{"formula": "Y2O2Te", "sg": "I4/mmm", "case": "+2% biaxial strain in the (001) plane", "xc": "PBEsol", "volume [Å³/atom]": 19.1}
{"formula": "ordered Hf0.25Zr0.25Ti0.5O2", "sg": "Pmm2", "case": "[001]–[010] shear strain: +4.5%", "xc": "GW (G0W0 from PBE)", "computed band gap [eV]": 3.74}
{"formula": "pyrite-type NiAs2", "sg": "Pa-3", "xc": "PET-OMat-S (machine-learned potential)", "remark": "without LO-TO splitting", "top optical phonon [cm-1]": 265}
{"formula": "Fe-Co-Ni compound Fe2CoNi5", "sg": "Pmmm", "xc": "PBE", "lattice constant a [Å]": 3.522, "lattice constant b [Å]": 3.583, "lattice constant c [Å]": 7.049, "density [g/cm³]": 8.666, "mean distance to the nearest neighbour [Å]": 2.488}
{"formula": "ordered Na0.8Li0.2Br", "sg": "I4/mmm", "xc": "PET-MAD-S 1.6 (machine-learned potential)", "elastic constant C44 [GPa]": 12.08}
{"formula": "Nb3AsP2", "sg": "Cm", "case": "Cm order with 42% unlike pairs", "xc": "PET-OMAD-S (machine-learned potential)", "remark": "without LO-TO splitting", "top optical phonon [cm-1]": 391}
{"formula": "Ga3AsSb2", "sg": "P3m1", "case": "+1% biaxial strain in the (0001) plane", "xc": "LDA", "volume [Å³/atom]": 26.2}
{"formula": "cesium lanthanum hafnium oxide (CsLaHf2O6)", "sg": "P4/mmm", "xc": "PBE", "lowest optical phonon at the zone centre (negative if imaginary) [cm⁻¹]": -72.57}
{"formula": "BAlN2", "sg": "P-4m2", "xc": "GW (G0W0 from PBE)", "computed band gap [eV]": 4.47}
{"formula": "IrNi3GeSi3", "sg": "Pm", "case": "-0.75% biaxial strain in the (001) plane", "xc": "PET-MAD-S 1.6 (machine-learned potential)", "volume [Å³/atom]": 12.9}
{"formula": "HfTiCN", "sg": "R3m", "xc": "AM05", "computed band gap [eV]": 0.00}
{"formula": "Sc5Y2BN8", "sg": "P3m1", "case": "pressure: 9 GPa", "xc": "PBE", "lattice constant a [Å]": 3.642, "lattice constant c [Å]": 18.77, "density [g/cm³]": 4.045, "mean distance to the nearest neighbour [Å]": 2.002, "mean distance from the Sc site to its 4 nearest neighbours [Å]": 2.101}
{"formula": "ordered Sn0.125Si0.375Ge0.5", "sg": "I-42m", "case": "[001]–[110] shear strain: +3.6%", "xc": "PBEsol", "energy relative to the unstrained cell [meV/atom]": 5.564, "shear stress [GPa]": 2.168}
{"formula": "SiO2", "sg": "Cc", "case": "+3% uniaxial strain along [010]", "xc": "HSE06", "computed band gap [eV]": 7.22, "experimental value": "unstrained SiO2 (phase not stated): band gap = 9.0 eV (300 K)"}
{"formula": "AlZr6SiC4", "sg": "P-6m2", "xc": "PBEsol", "density [g/cm³]": 5.905, "mean distance to the nearest neighbour [Å]": 2.385, "lattice constant a [Å]": 3.311, "lattice constant c [Å]": 19.27, "mean distance from the Zr site to its first shell of neighbours [Å]": 2.309}
{"formula": "bismuth chromium titanium oxide (BiCrTiO5)", "sg": "C2/m", "xc": "PBE+U", "largest spin moment on one atom [μB]": 2.930}
{"formula": "ordered Mn3Sn0.5Ge0.5", "sg": "P4/mmm", "xc": "PBEsol", "remark": "not the ground state", "net moment [μB/atom]": 1.58}
{"formula": "SbTaF8", "sg": "Cmmm", "xc": "PBE+D3(BJ)", "computed band gap [eV]": 2.44}
{"formula": "LaScNb2O8", "sg": "I-4", "case": "-1.5% uniaxial strain along [001]", "xc": "PBEsol", "remark": "doubtful", "mean electron mass [m_e]": 6.14}
{"formula": "NiCuAl3", "sg": "P3m1", "case": "at 5 GPa", "xc": "rSCAN", "computed band gap [eV]": 0.00}
{"formula": "ordered Ba0.5Sr0.5TiO3", "sg": "Fm-3m", "case": "uniaxially strained by -4.5% along [111], zero transverse strain", "xc": "PBEsol", "mean electron mass [m_e]": 0.51}
{"formula": "titanium vanadium molybdenum nitride (TiVMoN3)", "sg": "P3m1", "case": "pressure: 4.5 GPa", "xc": "PBE", "lattice constant a [Å]": 2.936, "lattice constant c [Å]": 7.512, "density [g/cm³]": 7.010, "mean distance to the nearest neighbour [Å]": 2.083, "shortest distance from V to its first shell of neighbours [Å]": 2.029, "longest distance from V to its first shell of neighbours [Å]": 2.103}
{"formula": "Ni-Ta compound NiTa2", "sg": "Fm-3m", "case": "+1.6% uniaxial deformation along [001]", "xc": "PBEsol", "density of states within about 0.2 eV of the Fermi level [states/eV per atom]": 1.222, "energy relative to the unstrained cell [meV/atom]": 1.871, "uniaxial stress, positive in tension [GPa]": 2.501}
{"formula": "magnesium copper gallium oxide (Mg4CuGaO6)", "sg": "P2/m", "case": "pressure: 2 GPa", "xc": "PBEsol", "mean electron mass [m_e]": 0.57}